formula & symmetry & system & theory & remark & result \\
\hline
baddeleyite-type hafnium oxide & - & (C(O) + Hᵢ) complex, 4-fold Hf-coordinated O site, mean distance 2.20 Å, total magnetic moment 1 μB for q = 0 and 0 μB for q = -1, metastable configuration for q = 0 & DD-r2SCAN & one charge is never the lowest (negative U); such values missed their lab check & vertical emission energy for radiative capture of an electron by the defect in charge state 0 2.34 eV; vertical photoionization energy for electron emission from charge state -1 4.52 eV \\
beta-silicon nitride & - & Rh(Si), N↑ − N↓ equivalent to 3 μB at q = -2 and 2 μB at q = -3, higher-lying local minimum at q = -3 & HISS & one charge is never the lowest (negative U); such values missed their lab check & vertical emission energy for radiative capture of an electron by the defect in charge state -2 0.34 eV; vertical photoionization energy for electron emission from charge state -3 1.82 eV; classical (Franck-Condon) emission energy for radiative hole capture at charge -3 4.81 eV; vertical absorption energy for exciting a valence band electron to the defect at charge -2 6.29 eV \\
diamond cubic silicon & Fd3̄m & (Ag(Si) + Hᵢ) complex, total spin moment of 1 μB in the +1 charge state and 2 μB in the 0 charge state & hybrid DFT (HSE06) & the spin is unsure; such energies were too low in their lab check & vertical emission energy for radiative capture of an electron by the defect in charge state +1 0.83 eV; vertical photoionization energy for electron emission from charge state 0 1.05 eV; classical (Franck-Condon) emission energy for radiative hole capture at charge 0 0.09 eV; vertical absorption energy for exciting a valence band electron to the defect at charge +1 0.31 eV \\
wurtzite gallium nitride & - & (Ca(Ga) + v(N)) complex, total spin moment of 1 μB in the +1 charge state and 0 μB in the 0 charge state & DFT (r2SCAN) & such energies were too low in their lab check & vertical emission energy for radiative capture of an electron by the defect in charge state +1 1.07 eV; vertical absorption energy for exciting a valence band electron to the defect at charge +1 1.29 eV \\
4H-silicon carbide & P6₃mc & F(C), C site with quasi-cubic stacking, spin magnetic moments of 0 μB in the +3 charge state and 1 μB in the +2 charge state, with the +3 state in a metastable atomic configuration & hybrid DFT (HSE06) & one charge is never the lowest (negative U); such energies were too low in their lab check & vertical emission energy for radiative capture of an electron by the defect in charge state +3 1.59 eV; vertical photoionization energy for electron emission from charge state +2 2.61 eV; classical (Franck-Condon) emission energy for radiative hole capture at charge +2 0.53 eV; vertical absorption energy for exciting a valence band electron to the defect at charge +3 1.55 eV \\
alpha-quartz silica & - & Sc(Si), N↑ − N↓ equivalent to 2 μB at q = +1 and 1 μB at q = 0, higher-lying local minimum at q = +1 & HISS & the same atoms are lower as another defect; such values missed their lab check & vertical emission energy for radiative capture of an electron by the defect in charge state +1 6.41 eV; vertical absorption energy for exciting a valence band electron to the defect at charge +1 2.56 eV \\